Calculations on gaseous Ni(CNMe) (name: (methyl isocyanide)nickel) with G0W0@ωB97X-D3(BJ)//ωB97X-D3(BJ) (remark: not checked against measurements) yield a BE of occupied level 1 (levels counted from the highest, degeneracies grouped) of 6.0 eV, a BE of occupied level 2 (levels counted from the highest, degeneracies grouped) of 6.0 eV, a BE of occupied level 3 (levels counted from the highest, degeneracies grouped) of 6.6 eV, a BE of occupied level 4 (levels counted from the highest, degeneracies grouped) of 12.2 eV, a BE of occupied level 5 (levels counted from the highest, degeneracies grouped) of 13.6 eV and a BE of occupied level 6 (levels counted from the highest, degeneracies grouped) of 16.2 eV.

Calculations on gaseous BH(NEt2) (name: (diethylamido)hydridoboron) with G0W0@ωB97X-D3(BJ)//ωB97X-D3(BJ) (remark: not checked against measurements) yield a BE of occupied level 1 (levels counted from the highest, degeneracies grouped) of 7.6 eV, a BE of occupied level 2 (levels counted from the highest, degeneracies grouped) of 9.8 eV, a BE of occupied level 3 (levels counted from the highest, degeneracies grouped) of 12.4 eV, a BE of occupied level 4 (levels counted from the highest, degeneracies grouped) of 12.7 eV, a BE of occupied level 5 (levels counted from the highest, degeneracies grouped) of 13.1 eV and a BE of occupied level 6 (levels counted from the highest, degeneracies grouped) of 13.5 eV.

With G0W0@ωB97X-D3(BJ)//ωB97X-D3(BJ), we obtain for gaseous MoMe (name: methylmolybdenum) (remark: not checked against measurements) a BE of occupied level 1 (levels counted from the highest, degeneracies grouped) of 7.4 eV, a BE of occupied level 2 (levels counted from the highest, degeneracies grouped) of 8.0 eV, a BE of occupied level 3 (levels counted from the highest, degeneracies grouped) of 8.3 eV, a BE of occupied level 4 (levels counted from the highest, degeneracies grouped) of 9.3 eV, a BE of occupied level 5 (levels counted from the highest, degeneracies grouped) of 9.8 eV and a BE of occupied level 6 (levels counted from the highest, degeneracies grouped) of 13.2 eV.

With G0W0@ωB97X-D3(BJ)//ωB97X-D3(BJ), we obtain for gaseous Al(iBu)3 (name: triisobutylaluminium (TIBA)) a BE of occupied level 1 (levels counted from the highest, degeneracies grouped) of 9.1 eV.

With G0W0@ωB97X-D3(BJ)//ωB97X-D3(BJ), we obtain for gaseous ReBr (name: rhenium monobromide) (remark: not checked against measurements; a ground state's spin is unsure) a BE of occupied level 1 (levels counted from the highest, degeneracies grouped) of 7.9 eV, a BE of occupied level 2 (levels counted from the highest, degeneracies grouped) of 9.7 eV, a BE of occupied level 3 (levels counted from the highest, degeneracies grouped) of 10.4 eV, a BE of occupied level 4 (levels counted from the highest, degeneracies grouped) of 10.9 eV, a BE of occupied level 5 (levels counted from the highest, degeneracies grouped) of 11.5 eV and a BE of occupied level 6 (levels counted from the highest, degeneracies grouped) of 11.6 eV.

With G0W0@ωB97X-D3(BJ)//ωB97X-D3(BJ), we obtain for gaseous GeF(dmamp) (name: (1-dimethylamino-2-methyl-2-propoxo)fluorogermanium) a BE of occupied level 1 (levels counted from the highest, degeneracies grouped) of 8.9 eV, a BE of occupied level 2 (levels counted from the highest, degeneracies grouped) of 9.7 eV, a BE of occupied level 3 (levels counted from the highest, degeneracies grouped) of 10.5 eV, a BE of occupied level 4 (levels counted from the highest, degeneracies grouped) of 11.4 eV, a BE of occupied level 5 (levels counted from the highest, degeneracies grouped) of 12.4 eV and a BE of occupied level 6 (levels counted from the highest, degeneracies grouped) of 12.6 eV.

Calculations on gaseous Zn(dmae) (name: (2-dimethylaminoethoxo)zinc) with G0W0@ωB97X-D3(BJ)//ωB97X-D3(BJ) (remark: not checked against measurements) yield a BE of occupied level 1 (levels counted from the highest, degeneracies grouped) of 7.0 eV, a BE of occupied level 2 (levels counted from the highest, degeneracies grouped) of 8.9 eV, a BE of occupied level 3 (levels counted from the highest, degeneracies grouped) of 9.2 eV, a BE of occupied level 4 (levels counted from the highest, degeneracies grouped) of 9.4 eV, a BE of occupied level 5 (levels counted from the highest, degeneracies grouped) of 10.4 eV and a BE of occupied level 6 (levels counted from the highest, degeneracies grouped) of 10.7 eV.

Calculations on gaseous Al(NCO)2 (name: bis(isocyanato)aluminium) with G0W0@ωB97X-D3(BJ)//ωB97X-D3(BJ) (remark: not checked against measurements) yield a BE of occupied level 1 (levels counted from the highest, degeneracies grouped) of 9.1 eV, a BE of occupied level 2 (levels counted from the highest, degeneracies grouped) of 11.5 eV, a BE of occupied level 3 (levels counted from the highest, degeneracies grouped) of 11.9 eV, a BE of occupied level 4 (levels counted from the highest, degeneracies grouped) of 12.2 eV, a BE of occupied level 5 (levels counted from the highest, degeneracies grouped) of 16.1 eV and a BE of occupied level 6 (levels counted from the highest, degeneracies grouped) of 16.9 eV.

Calculations on gaseous Zn(iPr) (name: isopropylzinc) with G0W0@ωB97X-D3(BJ)//ωB97X-D3(BJ) (remark: not checked against measurements) yield a BE of occupied level 1 (levels counted from the highest, degeneracies grouped) of 6.9 eV, a BE of occupied level 2 (levels counted from the highest, degeneracies grouped) of 9.1 eV, a BE of occupied level 3 (levels counted from the highest, degeneracies grouped) of 10.1 eV, a BE of occupied level 4 (levels counted from the highest, degeneracies grouped) of 12.2 eV, a BE of occupied level 5 (levels counted from the highest, degeneracies grouped) of 13.7 eV and a BE of occupied level 6 (levels counted from the highest, degeneracies grouped) of 14.0 eV.

Calculations on gaseous MgF2 (name: magnesium difluoride) with G0W0@ωB97X-D3(BJ)//ωB97X-D3(BJ) yield a BE of occupied level 1 (levels counted from the highest, degeneracies grouped) of 13.9 eV.

With G0W0@ωB97X-D3(BJ)//ωB97X-D3(BJ), we obtain for gaseous GeMe(OMe)2 (name: dimethoxo(methyl)germanium) (remark: not checked against measurements) a BE of occupied level 1 (levels counted from the highest, degeneracies grouped) of 8.1 eV, a BE of occupied level 2 (levels counted from the highest, degeneracies grouped) of 10.3 eV, a BE of occupied level 3 (levels counted from the highest, degeneracies grouped) of 10.6 eV, a BE of occupied level 4 (levels counted from the highest, degeneracies grouped) of 10.9 eV, a BE of occupied level 5 (levels counted from the highest, degeneracies grouped) of 11.2 eV and a BE of occupied level 6 (levels counted from the highest, degeneracies grouped) of 11.6 eV.

With G0W0@ωB97X-D3(BJ)//ωB97X-D3(BJ), we obtain for gaseous SiH2(OEt) (name: ethoxodihydridosilicon) (remark: not checked against measurements) a BE of occupied level 1 (levels counted from the highest, degeneracies grouped) of 8.2 eV, a BE of occupied level 2 (levels counted from the highest, degeneracies grouped) of 11.2 eV, a BE of occupied level 3 (levels counted from the highest, degeneracies grouped) of 11.6 eV, a BE of occupied level 4 (levels counted from the highest, degeneracies grouped) of 12.0 eV, a BE of occupied level 5 (levels counted from the highest, degeneracies grouped) of 12.6 eV and a BE of occupied level 6 (levels counted from the highest, degeneracies grouped) of 13.8 eV.

Calculations on gaseous IrH(PF3) (name: hydrido(trifluorophosphine)iridium) with G0W0@ωB97X-D3(BJ)//ωB97X-D3(BJ) (remark: not checked against measurements) yield a BE of occupied level 1 (levels counted from the highest, degeneracies grouped) of 7.9 eV, a BE of occupied level 2 (levels counted from the highest, degeneracies grouped) of 8.4 eV, a BE of occupied level 3 (levels counted from the highest, degeneracies grouped) of 9.4 eV, a BE of occupied level 4 (levels counted from the highest, degeneracies grouped) of 10.1 eV, a BE of occupied level 5 (levels counted from the highest, degeneracies grouped) of 12.9 eV and a BE of occupied level 6 (levels counted from the highest, degeneracies grouped) of 14.1 eV.

Calculations on gaseous IrCp(chd) (name: (1,3-cyclohexadiene)(cyclopentadienyl)iridium) with G0W0@ωB97X-D3(BJ)//ωB97X-D3(BJ) (remark: not checked against measurements) yield a BE of occupied level 1 (levels counted from the highest, degeneracies grouped) of 7.2 eV, a BE of occupied level 2 (levels counted from the highest, degeneracies grouped) of 7.9 eV, a BE of occupied level 3 (levels counted from the highest, degeneracies grouped) of 8.1 eV, a BE of occupied level 4 (levels counted from the highest, degeneracies grouped) of 8.4 eV, a BE of occupied level 5 (levels counted from the highest, degeneracies grouped) of 10.2 eV and a BE of occupied level 6 (levels counted from the highest, degeneracies grouped) of 10.7 eV.

With G0W0@ωB97X-D3(BJ)//ωB97X-D3(BJ), we obtain for gaseous MoCp2(OMe) (name: bis(cyclopentadienyl)(methoxo)molybdenum) (remark: not checked against measurements) a BE of occupied level 1 (levels counted from the highest, degeneracies grouped) of 6.0 eV, a BE of occupied level 2 (levels counted from the highest, degeneracies grouped) of 6.1 eV, a BE of occupied level 3 (levels counted from the highest, degeneracies grouped) of 6.4 eV, a BE of occupied level 4 (levels counted from the highest, degeneracies grouped) of 8.0 eV, a BE of occupied level 5 (levels counted from the highest, degeneracies grouped) of 9.0 eV and a BE of occupied level 6 (levels counted from the highest, degeneracies grouped) of 9.1 eV.

With G0W0@ωB97X-D3(BJ)//ωB97X-D3(BJ), we obtain for gaseous SeBr4 (name: selenium tetrabromide) a BE of occupied level 1 (levels counted from the highest, degeneracies grouped) of 9.5 eV, a BE of occupied level 2 (levels counted from the highest, degeneracies grouped) of 10.1 eV, a BE of occupied level 3 (levels counted from the highest, degeneracies grouped) of 10.3 eV, a BE of occupied level 4 (levels counted from the highest, degeneracies grouped) of 11.7 eV, a BE of occupied level 5 (levels counted from the highest, degeneracies grouped) of 12.3 eV and a BE of occupied level 6 (levels counted from the highest, degeneracies grouped) of 14.7 eV.